Calculated properties

MgCd4Se2Te3 in I-4m2
functional: HISS
calculated energy band gap: 1.97 eV